the reaction ZrCp2Cl2* + AlCl3* → ZrCp2Cl* + AlCl4* on Al-terminated D023-ZrAl3(110) was studied in harmonic transition-state theory on rev-vdW-DF2 (remark: this method missed its lab check on barriers; only an estimate, as no saddle converged; further bonds break past the saddle), where its log10 of the backward rate constant in s⁻¹ (300 °C, per site at unit coverages) equals 7.8.
Within harmonic transition-state theory on RPBE//rev-vdW-DF2, HI* dissociation into H* and I* on Cl-covered Ir(111) (7.8 Cl atoms nm⁻²) (surface cell area 1.03 nm²) (remark: the layer rearranges into a higher form than its reference, and a lower one may exist; the search may have missed a lower arrangement of the layer) is found to have a log10 of the backward rate constant in s⁻¹ (300 °C, per site at unit coverages) of 5.4.
the splitting of adsorbed H₂ into 2 adsorbed hydrogen atoms on the molybdenum (321) surface carrying 1.8 C₆H₆ species per square nanometer (surface cell area 1.67 nm²) was studied in harmonic transition-state theory on r2SCAN+rVV10//rev-vdW-DF2 (remark: the same calculation in rev-vdW-DF2 missed its lab check on clean surfaces' barriers), where its log10 of the backward rate constant in s⁻¹ (300 °C, per site at unit coverages) equals 2.2 and its log10 of the reaction probability per collision from the gas (300 °C, if the layer doesn't block it) equals 0.0.
the reaction Rh(cod)(Cp)* + O* → Rh(cyclo[CCHCHCHCH])(cod)* + OH* on Rh(111) (cod: 1,5-cyclooctadiene) was studied in harmonic transition-state theory on optB88-vdW//rev-vdW-DF2 (remark: the same calculation in rev-vdW-DF2 missed its lab check on barriers; an adsorbate's ring lies on the surface, and has nearly left its metal), where its log10 of the backward rate constant in s⁻¹ (300 °C, per site at unit coverages) equals -10.7.
the reaction HCOOH* → CHOH* + O* on Ru(10-15) precovered with 0.6 p-cymene per nm² (1.69 nm² cell, cymene: p-cymene) was studied in harmonic transition-state theory on RPBE//rev-vdW-DF2 (remark: the barrier may be far too high, as the path may not begin at the reactant's lowest pose; the search may have missed a lower arrangement of the layer), where its log10 of the backward rate constant in s⁻¹ (300 °C, per site at unit coverages) equals -1.8.
Within harmonic transition-state theory on RPBE//rev-vdW-DF2, the reaction Al(CH3CH(CH2)CH3)2(Cp)* → Al(CH3CH(CH2)CH3)2* + (Cp)* on Al/Cu-terminated θ-CuAl2(101) (remark: only an estimate, as no saddle converged) is found to have a log10 of the backward rate constant in s⁻¹ (300 °C, per site at unit coverages) of 6.7 and a log10 of the reaction probability per collision from the gas (300 °C) of -11.7.
Si₂H₆* → 2 SiH₃* over Ni–Si-terminated NiSi(111) bearing 1.7 CH₂CHCH₂ per nm² (surface cell area 1.16 nm²) was studied in harmonic transition-state theory on rev-vdW-DF2 (remark: this method missed its lab check on clean surfaces' barriers; the saddle has no imaginary mode on a rigid slab; the surface itself rearranges; an earlier saddle may be higher), where its log10 of the backward rate constant in s⁻¹ (300 °C, per site at unit coverages) equals -1.9 and its log10 of the reaction probability per collision from the gas (300 °C, if the layer doesn't block it) equals -1.6.
the elementary step Si₂H₆* → SiH₃SiH₂* + H* on the F-precovered (5.1 per nm²) Si-terminated PtSi(011) surface, axes b < a < c (surface cell area 1.58 nm²) was studied in harmonic transition-state theory on r2SCAN+rVV10//rev-vdW-DF2 (remark: the same calculation in rev-vdW-DF2 missed its lab check on clean surfaces' barriers), where its log10 of the backward rate constant in s⁻¹ (300 °C, per site at unit coverages) equals 9.9.